First-principles data

Ba2LaWO6 in P4/mnc | r2SCAN meta-GGA | density ρ 7.19 g/cm3 | formation energy with respect to competing phases 66 meV/atom | cohesive energy 6.32 eV atom⁻¹
YC (yttrium monocarbide) in C2/m | optB86b-vdW | density ρ 4.71 g/cm3 | formation energy with respect to competing phases 89 meV/atom | DOS at the Fermi level 0.66 per eV per atom
KNO3 phase IV in Pnma | r2SCAN+rVV10 | density ρ 2.26 g/cm3 | formation energy with respect to competing phases 7 meV/atom | cohesive energy 3.94 eV atom⁻¹ [expt.: density = 2.11 g/cm³ (α, 289 K), cohesive energy = 1804.1 kJ/mol, or 3.7396 eV per atom (298 K)]
Hf1 Te4 in P2_1/m | r2SCAN meta-GGA | density ρ 6.44 g/cm3 | formation energy with respect to competing phases 27 meV/atom | cohesive energy 3.67 eV atom⁻¹
LaMgAl3 in I-4m2 | r2SCAN meta-GGA | density ρ 3.61 g/cm3 | formation energy with respect to competing phases 24 meV/atom | cohesive energy 3.64 eV atom⁻¹ | DOS at the Fermi level 0.38 per eV per atom
CaBi2 in C2/m | r2SCAN+rVV10 | density ρ 7.94 g/cm3 | formation energy with respect to competing phases 143 meV/atom | cohesive energy 2.93 eV atom⁻¹ | DOS at the Fermi level 0.35 per eV per atom
Al1 Ba5 I4 in I4/m | r2SCAN meta-GGA | density ρ 4.53 g/cm3 | formation energy with respect to competing phases 4 meV/atom | cohesive energy 3.21 eV atom⁻¹ | DOS at the Fermi level 0.34 per eV per atom
TbFe6Al6 in Immm | r2SCAN meta-GGA | density ρ 5.90 g/cm3 | formation energy with respect to competing phases 2 meV/atom | DOS at the Fermi level 0.45 per eV per atom
Mo3 Ta4 in C2/m | r2SCAN meta-GGA | density ρ 14.26 g/cm3 | formation energy with respect to competing phases 2 meV/atom | cohesive energy 7.10 eV atom⁻¹ | DOS at the Fermi level 0.64 per eV per atom
Cd1 Ga1 Sb1 Se1 in R3m | r2SCAN+rVV10 | density ρ 5.59 g/cm3 | cohesive energy 2.92 eV atom⁻¹
Al1 La1 Zn1 in C2/m | r2SCAN meta-GGA | density ρ 5.55 g/cm3 | formation energy with respect to competing phases 2 meV/atom | cohesive energy 3.48 eV atom⁻¹ | DOS at the Fermi level 0.36 per eV per atom
Al2 Cu2 Se1 Te3 in C2 | r2SCAN meta-GGA | density ρ 5.16 g/cm3 | formation energy with respect to competing phases 14 meV/atom | cohesive energy 3.53 eV atom⁻¹